## Mo2Zn2C (P63/mmc)
r²SCAN results
computed electronic band gap: 0.0 eV

## monoclinic KGeVCl₆ (C2), spins up-down-up-down
r²SCAN results
net magnetic moment μ: 0.0 μB per atom

## tetragonal Ti₄CrPt₃ (P4/mmm)
PET-OMat-S (machine-learned potential) results
VRH shear modulus G: 52.55 GPa
modulus of elasticity (Hill average): 143.3 GPa
stiffness matrix element C11: 214.0 GPa
stiffness matrix element C12: 141.6 GPa
stiffness matrix element C13: 158.9 GPa
stiffness matrix element C33: 242.1 GPa

## rhombohedral Cu₂STe (R3m)
vdW-DF results
N(E) within ~0.4 eV of EF: 0.747 states/eV per atom

## tetragonal MgPb₄SSe₄ (I4/m), at 3 GPa
r²SCAN results
direction-averaged hole mass mh (harmonic mean): 0.201 m_e

## Hg4SSe2Te (I-42m)
PET-MAD-S 1.6 (machine-learned potential) results
VRH shear modulus G: 12.83 GPa
modulus of elasticity (Hill average): 35.24 GPa
stiffness matrix element C11: 55.03 GPa
stiffness matrix element C12: 41.66 GPa
stiffness matrix element C13: 42.03 GPa
stiffness matrix element C33: 54.94 GPa

## tetragonal Y₃PdCd₂ (P4/mmm)
PBEsol results
reflectivity R(λ = 589 nm): 48.63 %
RI at 589 nm: 2.186
extinction coefficient at 589 nm: 2.622
RI at 193 nm: 1.027
extinction coefficient at 193 nm: 2.038

## Cu2Sn2P3Sb (C2)
PBEsol results
average volume per atom: 22 A^3/atom

## cubic LaPd₂ (Fd-3m)
PBEsol results
remark: doubtful: two programs disagree under PBEsol
N(E) within ~0.2 eV of EF: 0.485 states/eV per atom

## trigonal PdAu₂In₂ (P-3m1)
SCAN+rVV10 results
computed electronic band gap: 0.0 eV

## Cs2PbF2Cl4 (I4/mmm)
PET-MAD-S 1.6 (machine-learned potential) results
remark: without LO-TO splitting
maximum zone-center phonon frequency (no LO-TO splitting): 449 cm^-1

## trigonal GeP₂O₆F₂ (P-3)
rev-vdW-DF2 results
remark: doubtful
direction-averaged hole mass mh (harmonic mean): 3.390 m_e